Computed values

Compound	Case	Method	Remark	Rise of the NH (at 4.76 fs) [Å]	Rise of the NH (at 10.19 fs) [Å]	Rise of the NH (at 16.77 fs) [Å]	Rise of the NH (at 24.98 fs) [Å]	Rise of the NH (at 33.95 fs) [Å]	Rise of the NH (at 44.98 fs) [Å]
NH2/NH-terminated amorphous Si3N4 after structural rearrangement	recoil ejection of NH from the surface, individual trajectory after a 10.53 eV surface-normal kick toward the vacuum on NH as a whole, linked to the slab by 2 N–Si bonds, its N located 2.12 Å below the uppermost atom, 1.16 nm² cell at 0 K	r2SCAN molecular dynamics	a learned potential made the glass	0.54	1.06	1.56	2.06	2.52	3.01